formula; symmetry; system; method; remark; result
an isolated pair of neutral Ne and Ge atoms; -; lowest electronic state found, classical scattering by the repulsive part of the potential, by centre-of-mass energy; scalar-relativistic CCSD(T); not checked against measurements; momentum-transfer cross section (at 100 eV) 2.71 Å²
Ru(0001) surface with a 1/4 ML p(2×2) oxygen adlayer in hcp hollow sites; -; "C atom (in C6H6Mo; bonded to H, 2 C and Mo; one of 6 alike) of reacted Mo(C6H6)2 (split into C6H6Mo (on O and Ru) and C6H6 (with no bond to the surface)), adsorption density 0.99 nm⁻²"; r2SCAN ΔSCF on r2SCAN+rVV10 geometries; "not checked against measurements; other products may be lower"; "core-level C 1s binding-energy shift (relative to C bonded to H, 2 C and Mo in gaseous Mo(C6H6)2, after adding the adsorbate-free surface's work function) -0.18 eV; initial-state part of the C 1s shift (relative to C bonded to H, 2 C and Mo in gaseous Mo(C6H6)2, after adding the adsorbate-free surface's work function) 2.05 eV; final-state (screening) part of the C 1s shift (relative to C bonded to H, 2 C and Mo in gaseous Mo(C6H6)2, after adding the adsorbate-free surface's work function) -2.23 eV"
SiC (silicon carbide); P63mc, No. 186; C_Si at the (4,1) SF on (0001), 4H, Zhdanov notation read toward the Si face, charge state 0, relative to the same defect on the bulk cubic site; HSE06 on r2SCAN geometries (VASP); not checked against measurements; "site energy (0.3 Å from the fault's middle towards the cation face, in cubic stacking) 0.018 eV; site energy (2.2 Å from the fault's middle towards the anion face, in cubic stacking) 0.013 eV; site energy (4.7 Å from the fault's middle towards the anion face, in cubic stacking) -0.012 eV"
the reaction N2H4* → 2 NH2* on Rh(111) precovered with 3.0 CH2CHCH2 per nm²; -; 1.01 nm² cell; rev-vdW-DF2; -; "N-N distance in the transition state (breaking bond) 1.93 Å; magnitude of the transition state's imaginary frequency (rigid slab) 283 cm-1; net Bader charge on the adsorbate in the transition state -0.08 e; zero-point correction to the forward barrier -0.10 eV"